First-principles data

Q: What does r²SCAN give for tetragonal YSi₂TaSe₈ [I-4m2, No. 119]?
A: The average volume per atom is 25 A^3/atom.

Q: What does HSE give for HfZrB4 [P6/mmm]?
A: The C33 is 479.0 GPa, the C44 is 279.6 GPa, the νH is 0.119, the polycrystalline longitudinal elastic wave velocity vl is 8.374 km/s, the polycrystalline transverse sound velocity is 5.507 km/s and the Debye temperature from elastic constants is 833.2 K.

Q: What does SCAN+rVV10 give for MgRh5 [R32] (at 6 GPa)?
A: The DOS near EF (about ±0.2 eV) is 1.274 states/eV per atom.

Task: estimate the r2SCAN+SOC result for hexagonal Al₃AsSb₂ [P6₃mc, No. 186] (remark: doubtful: it includes the strain energy of another functional's geometry).
Answer: E_form -0.3 eV/atom

Q: What does PET-OMat-S (machine-learned potential) give for Rh6CuNiAl4 [I4/mmm] (-1.5% biaxial strain in the (100) plane)?
A: The energy difference ΔE with respect to the unstrained lattice is 7.284 meV per atom and the mean in-plane stress (negative in compression) is -6.027 GPa.

Task: estimate the PET-OMAD-S (machine-learned potential) result for rhombohedral HgBeS₂ [R3m, No. 160].
Answer: average volume per atom 19 A^3/atom

Q: What does r²SCAN give for Mg2ZnC3N6 [C2/m]?
A: The hole conductivity effective mass (directional harmonic mean) is 0.998 m₀, the maximum phonon frequency at Γ (simulation cell) is 2120 cm-1 and the enthalpy of mixing ΔH_mix from the R-3m end members MgCN₂ and ZnCN₂ is 0.879 meV per atom.

Task: estimate the SevenNet-0 (machine-learned potential) result for tetragonal PdRu₂Si₂ [P4/mbm, No. 127] (remark: without LO-TO splitting).
Answer: highest phonon wavenumber at q = 0 (without LO–TO splitting) 371 cm-1

Task: estimate the SevenNet-l3i5 (machine-learned potential) result for rhombohedral AuYF₆ [R-3, No. 148] (remark: doubtful: it relaxed to a cell whose proportions differ from the given one's by over 8%).
Answer: average volume per atom 16 A^3/atom

Q: What does HSE give for Pt3AuAl8 [Pm-3m]?
A: The DOS near EF (about ±0.4 eV) is 0.322 states/eV per atom.

Task: estimate the r²SCAN result for Cs3H2I [P-3m1].
Answer: length of lattice vector a 4.850 angstrom, unit-cell edge length c 11.99 angstrom, ρ_calc 3.587 g/cm3, nearest-neighbor distance averaged over all atoms 3.370 angstrom and mean I–neighbor distance (6 nearest neighbors) 3.788 angstrom

Task: estimate the GGA-PBEsol result for orthorhombic calcium trisulfide [Aea2, No. 41] (-2.25% biaxial strain in the (001) plane) (remark: doubtful).
Answer: mean clamped-ion dielectric constant 7.069 and long-wavelength refractive index n∞ averaged over polarisation directions 2.659

Q: What does GGA-PBEsol give for cubic PtAg₇ [Fm-3m, No. 225]?
A: The electron-phonon resistivity at 300 K is 2 uOhm cm.

Task: estimate the r²SCAN result for Ba3SrHf2Se4S4 [P1].
Answer: maximum phonon frequency at Γ (simulation cell) 378.3 cm-1 and enthalpy of mixing ΔH_mix from the C2 end members Ba₃SrHf₂S₈ and Ba₃SrHf₂Se₈ -6.569 meV per atom

Task: estimate the r²SCAN result for rhombohedral AuGeP [R3m, No. 160].
Answer: hole conductivity effective mass (directional harmonic mean) 0.271 m₀

Task: estimate the SG4 result for tetragonal Ti₂N₂S [I4/mmm, No. 139].
Answer: Hill shear modulus 36.35 GPa, Hill Young's modulus EH 100.6 GPa, C11 186.2 GPa, C12 141.8 GPa and C13 107.5 GPa